Calculated properties

| formula | space group | system | theory | remark | result |
|---|---|---|---|---|---|
| tetragonal tungsten disilicide (WSi2) | I4/mmm | Ti dissolved, chemical potentials bounded by the elemental phases or spontaneous vacancy formation, competing compounds not considered | optB86b-vdW on r2SCAN geometries | the same calculation in r2SCAN missed its lab check; may not be converged with the cell's size; this route is in doubt | W-rich equilibrium activation enthalpy of diffusion via V_W, with its most stable site as the zero of energy 9.33 eV; Q (V_W mechanism, equilibrium, Si-rich, from the most stable site) 8.40 eV |
| diamond cubic Si | Fd-3m | C on Si's site next to Sn on Si's site, charge 0, atom: Si with 1 C at 1.98 Å and 3 Si at 2.38 to 2.41 Å, 2.0 Å from the defect | HSE06 ΔSCF on r2SCAN geometries | such values missed their lab check; one k-point can split like atoms by about 0.3 eV; the frozen core may make Si's shifts 10 to 20% too large | Si 2p XPS chemical shift relative to the defect-free host 0.62 eV |
| InGaZnO4 (amorphous) | - | O atom (bonded to 2 In, 1 Ga and 1 Zn; 3.64 Å from the defect) at interstitial H (charge -1; as a hydroxyl; nearest metals Zn at 2.5 Å, Zn at 2.6 Å, In at 2.6 Å, In at 2.8 Å and Ga at 2.9 Å) | r2SCAN | such values missed their lab check; a learned potential made the glass; metals trap two of the electrons, and in HSE06 such forms are almost never as stable as charge +1; includes a lasting rearrangement of the glass | ¹⁷O C_Q -3.18 MHz; EFG asymmetry parameter η 0.39 |
| the reaction CO* → C* + O* on Al/Ni-terminated NiAl(110) precovered with 8.5 CO per nm² | - | 0.94 nm² cell | harmonic transition-state theory on RPBE//rev-vdW-DF2 | the barrier may be too high, as the path starts above the reactants' lowest state; the saddle has no imaginary mode on a rigid slab; the surface itself rearranges; the saddle is mainly another motion than the bond's breaking | log10 of the reactive sticking coefficient at 300 °C, neglecting site blocking by the layer -24.9 |
| Ta2N | P-31m | dissolved Ni, rich limits set by the pure elements or spontaneous vacancies, ignoring other compounds | PBEsol on r2SCAN geometries | not checked against measurements | Q_int (equilibrium, Ta-rich, from the most stable site) 2.97 eV; Q_int (equilibrium, N-rich, from the most stable site) 4.56 eV |
| cubic diamond (carbon) | - | Ru at a substitutional site, uncharged | r2SCAN | - | Ru–C interatomic distance (4 closest C neighbours) 1.82 angstrom; stretching force constant between ruthenium and each of its 4 nearest carbon atoms 30.6 eV/Å² |
| monoclinic HfO2 | P21/c | In on Hf's site next to a vacancy of O, on the O site with 3 Hf neighbours at a mean 2.08 Å, net spin 0 μB at charge +1 and 1 μB at charge 0 | HISS | one charge is never the lowest (negative U); such values missed their lab check | vertical photoluminescence energy for electron capture at charge +1 0.64 eV; vertical photoionization energy for electron emission from charge state 0 3.63 eV |
| the gas-phase dissociative electron attachment e⁻ + GeMe2(OMe)2 → GeMe(OMe)2⁻ + CH3 | - | - | PBE0-D3(BJ)//ωB97X-D3(BJ) | not checked against measurements | thermochemical onset at 0 K 1.45 eV |
| adsorbate-free Si(001)-(2×1) | - | reaction Si2H6(g) → Si2H5* + H* (dissociative adsorption; Si2H5 goes to the C atom and H to the Si atom) at the two atoms of one dimer (bare Si and bare C), slab model with a 2.36 nm² lateral cell | rev-vdW-DF2//r2SCAN+rVV10 | not checked against measurements | adsorption energy prior to reaction, negative for binding -0.42 eV; reaction energy from separated reactants to product -2.28 eV |
| Ti2AlN MAX phase | - | cell and coordinates from the r²SCAN meta-GGA | PBEsol + Boltzmann transport with a constant mean free path | the same calculation in r2SCAN missed its lab check | Hall carrier density at 295 K from the absolute value of the average Hall coefficient 4.22 ×10²² cm⁻³; Hall mobility μH at 295 K per nanometer of mean free path 1.03 cm² V⁻¹ s⁻¹ |
| amorphous SiO2 surface bearing 4.1 OH groups per nm² | - | tetrakis(dimethylamido)hafnium adsorbed on a full inhibitor layer of tris(dimethylamino)(methyl)silane (bound by SiMe(NMe2)3 + H* → SiC5H15N2* + C2H7N; 1.4 per nm²), 1.45 nm² of surface per supercell | r2SCAN+rVV10 | one patch of a glass that a learned potential made; the slab has a lower form | minimum H(molecule)–O(surface) distance 2.28 angstrom; Hf height of the precursor above the pristine layer's top heavy atom 0.6 angstrom; net Bader charge of the adsorbed molecule 0.02 e |
| third transition state of the Ta-O cleavage reaction in the aqueous etching of Ta2O5 by H2SO4 (modeled with the TaO(OH)2-OTaO(OH)2 cluster) | - | 3 further explicit waters, etchant at 1 mol/L, its parts already together, a path on which the metal first binds the new group; at this point: H transfer | B3LYP-D4/C-PCM | - | Ta–O(leaving group) distance 2.328 angstrom; absolute value of the imaginary frequency 720 cm⁻¹ |
| stack of Al2O3 on In-terminated InP(001) | - | interface 1, the upper cation-terminated (001) face of InP against Al2O3 | HSE06 | one small model of the interface; this method missed its lab check | hole barrier from InP into amorphous Al2O3 (VBM of InP minus VBM of amorphous Al2O3) 1.71 eV; ΔEC = EC(a-Al2O3) − EC(InP) 2.40 eV |
| intralayer interstitial Fe in free-standing monolayer MoTe2 (2H phase) | - | - | HSE06 | the defect holds the carrier little better than the perfect sheet does; such values missed their lab check | E(-1/-2) - E_VBM 1.88 eV; E_CBM - E(-1/-2) -0.31 eV; Fermi-level position of the -1/-2 charge-state transition, with the vacuum level as zero -3.33 eV |
| wurtzite BeO | P63mc | Cr on Be's site, charge -1, 5 unpaired electrons, no free-carrier scattering, 1e20 defects/cm³, averaged over directions | PBEsol (partly with r2SCAN force constants) + T-matrix and Boltzmann transport | the same calculation in r2SCAN missed its lab check on dopants that give free carriers; leaves out scattering by the defect's spin or reorientation | lattice thermal conductivity at 300 K with defect scattering from the mass difference only 201 W m⁻¹ K⁻¹ |
| bare molybdenum(110) | - | reaction Ru(EtCp)2 → C14H17Ru* + H* (by C-H scission; Ru(EtCp)2 = bis(ethylcyclopentadienyl)ruthenium) at a full inhibitor layer of aniline (bound by aniline → C6H6N* + ½ H2; 2.6 per nm²), 10 Pa gas pressure, 1.54 nm² cell | transition-state theory on r2SCAN+rVV10 | not checked against measurements; an unconfirmed saddle; with estimated vibrations | Arrhenius activation energy of the surface reaction starting from the adsorbed state at 250 °C 2.26 eV; log10 of the forward prefactor in s⁻¹ at 250 °C, with the adsorbed state as the initial state 12.9; log10 of the surface reaction rate constant relative to the adsorbed state, k in s⁻¹, T = 250 °C -8.9; log10 of the reaction probability at 250 °C -20.4 |
| HfZrO4 | Pc | Si on Hf's site next to interstitial O, polar orthorhombic phase, Hf and Zr in alternate (001) planes, charge 0, C1 symmetry, local vibrational mode: the only one, mainly a stretch of O-O | r2SCAN | its lab check passed, but had no case like this; the structure may be metastable in r2SCAN | harmonic frequency 1015 cm⁻¹; harmonic vibrational frequency with ¹⁸O substituted for ¹⁶O at the defect O atom 985 cm⁻¹; localized-mode frequency in the harmonic approximation with an O at 1.43 Å from the defect's O labeled as ¹⁸O rather than ¹⁶O 990 cm⁻¹ |
| bare Ru(0001) | - | reaction SiH2(NEt2)2 → SiH(NEt2)2* + H* (SiH2(NEt2)2 = bis(diethylamino)silane) at a full inhibitor layer of (dimethylamino)trimethylsilane (bound by SiMe3(NMe2) → SiC5H14N* + ½ H2; 1.9 per nm²), 1.57 nm² cell | optB88-vdW//r2SCAN+rVV10 | not checked against measurements; the inhibitors move aside, over an unknown barrier; the top may be a constrained point on the way into the layer | ETS relative to the separated reactants -0.30 eV |
| SiN:H (amorphous, H content 20 at.%, model Si44N62H26) | - | reaction Si-H + NH3 → Si-NH2 + H2 of one molecule with one Si-H bond, avg. over 3 typical bond sites | r2SCAN+rVV10 | barely checked against measurements; the glass is a bond-switching model; probably about 0.2 eV too low, to judge by coupled cluster on molecules; at some sites it includes a lasting rearrangement of the glass | transition-state energy relative to the gas-phase molecule and pristine glass 1.84 eV |
| In2O3 (amorphous) | - | O atom (neighbours In at 2.03 Å (which has 5 O), In at 2.19 Å (6 O), In at 2.21 Å (6 O), In at 2.22 Å (5 O); 2.58 Å from the defect) at an O vacancy (charge +2; the missing O was bonded to 4 In; nearest metals In at 1.9 Å, In at 2.3 Å, In at 2.6 Å, In at 2.8 Å and In at 3.0 Å), convolved with a 1 eV broadening function, energies calibrated on the observed peak of ZnO | LAK with a full core hole on r2SCAN geometries | not checked against measurements; a learned potential made the glass | oxygen K-edge photoabsorption cross section at peak 1 of 2 1.10 Mb; O K-edge absorption cross section at the 2nd of 2 peaks 1.01 Mb |
| Cl-covered Ge(111) | - | reaction SiH4(g) + Cl* → H* + SiH3Cl(g) (exchange with a surface group; the two bonds swap partners) at a surface Ge atom, 1.25 nm² cell | transition-state theory on HSE06-D3(BJ)//r2SCAN+rVV10 with a CCSD(T) cluster correction | not checked against measurements | common logarithm of the barrier-crossing frequency per free site, in s⁻¹, from the gas at 1 Torr and 300 °C -14.0; common logarithm of the barrier-crossing frequency per free site, in s⁻¹, from the gas at 1 Torr and 400 °C -11.5; common logarithm of the barrier-crossing frequency per free site, in s⁻¹, from the gas at 1 Torr and 500 °C -9.6 |
| P21/c Hf0.5Zr0.5O2 co-doped with 6.25% Y and 6.25% Ga on the cation sublattice, charge-compensated by vacancies on 3.12% of O sites | - | cell and ions relaxed to zero stress, single Hf14Zr14Y2Ga2O62 SQS cell | r2SCAN | not checked against measurements | energy relative to the polar orthorhombic Pca2_1 phase -36.3 meV per formula unit |
| the intermediate in the aqueous cleavage of the Si-Si bond of SiH2(OH)-Si(GeH3)3 (a cluster model of SiGe) by water | - | 3 further explicit waters, in pure water, direct path with no adduct; at this point: with the bond broken and a new group on the center | ωB97M-V/SMD//B3LYP-D4 | - | partial charge on the central Si from IAO population analysis 1.38 e; IAO charge q(Si) of the leaving atom -0.35 e |
| the reaction CH3CHCH2* → CH3CCH2* + H* on Al-terminated RuAl(100) | - | - | rev-vdW-DF2 | not checked against measurements | surface reaction energy ΔE, each adsorbate in its own cell 0.47 eV |
| bond scission in Mo(HCl)NCl2* to give MoNCl2* and HCl* on a β-Mo2N(001) slab terminated by Mo and N atoms | - | - | harmonic transition-state theory on optB88-vdW//rev-vdW-DF2 | the same calculation in rev-vdW-DF2 missed its lab check on barriers | 300 °C reverse rate constant per site at unit coverages, log10(k/s⁻¹) 10.8 |
| aluminum nitride (AlN) | P6_3mc | periodically ordered alloy containing 1 Sb_N per 8 N lattice sites, wurtzite phase, neutral Al8N7Sb cell with P3m1 symmetry, under uniaxial tensile stress in the [0001] direction | RPBE | - | true tensile stress at 1% strain 2.83 GPa; true tensile stress at 2.5% strain 6.88 GPa; true tensile stress at 5% strain 12.8 GPa; true tensile stress at 6.2% strain 15.3 GPa; true tensile stress at 7.5% strain 17.3 GPa; true tensile stress at 8.8% strain 18.4 GPa |
| tetragonal Ta4N3 | I4/mmm | Ru dissolved, ordered alloy, μ at each rich limit fixed by the pure element or where vacancies form spontaneously, secondary phases not included | optB86b-vdW on r2SCAN geometries | not checked against measurements; this route is in doubt | Q_int (equilibrium, Ta-rich, from the most stable site) 6.66 eV; Q_int (equilibrium, N-rich, from the most stable site) 7.45 eV |
| gas-phase addition of H2 to RuOF4 to form RuH(OH)F4 | - | - | transition-state theory with Eckart tunneling on PBE0-D3(BJ)//ωB97X-D3(BJ) | not checked against measurements; spin-contaminated; needs a change of spin, so may be far slower; may be far slower at low pressure; a path in another spin may be far faster | log10 of the high-pressure-limit rate constant (cm³ molecule⁻¹ s⁻¹) for the singlet pathway at 100 °C -37.2; log10 of the high-pressure-limit rate constant (cm³ molecule⁻¹ s⁻¹) for the singlet pathway at 200 °C -32.1; log10 of the high-pressure-limit rate constant (cm³ molecule⁻¹ s⁻¹) for the singlet pathway at 300 °C -28.7; log10 of the high-pressure-limit rate constant (cm³ molecule⁻¹ s⁻¹) for the singlet pathway at 400 °C -26.1 |
| cubic Au2ScAl | Fm-3m | single-crystalline, (110) top surface, I ∥ [1-10], specularity parameter p = 0 at all surfaces | r2SCAN + a Boltzmann size-effect model | not checked against measurements; its bulk resistivity comes from a calculation that missed its lab check; the phonons aren't converged; the lattice has imaginary phonons at 295 K in one or more functionals | electrical resistivity at T = 295 K for a square cross-section interconnect line with 5 nm width 65.1 μΩ·cm; electrical resistivity at T = 295 K for a square cross-section interconnect line with 10 nm width 52.9 μΩ·cm; electrical resistivity at T = 295 K for a square cross-section interconnect line with 20 nm width 47.3 μΩ·cm |
| Ti-substituted Pbca Hf0.5Zr0.5O2 (antipolar orthorhombic), Ti/(all cations) = 6.25% | - | epitaxially strained to the (111) plane of the polar phase at +3% biaxial strain, in its own lowest-energy orientation, single Hf15Zr15Ti2O64 SQS | r2SCAN+rVV10 | - | V per cation 34.19 Å3; mean in-plane stress (tensile positive) 11.4 GPa |
| gaseous PdOBr | - | name: bromooxopalladium | ωB97X-D3(BJ) | - | ω_1 (harmonic, 4 modes in ascending order) 97 cm⁻¹; ω_2 (harmonic, 4 modes in ascending order) 97 cm⁻¹; ω_3 (harmonic, 4 modes in ascending order) 276 cm⁻¹; ω_4 (harmonic, 4 modes in ascending order) 737 cm⁻¹ |
| NH2/Cu(111) | - | slab area 0.9 × 10⁻¹⁴ cm² per cell | rev-vdW-DF2 | lies above a mixture of thinner and denser layers in rev-vdW-DF2 | adsorbate formation energy averaged over the layer, 10.0 nm⁻², with chemical potentials set by NH3(g) and H2(g) 0.24 eV |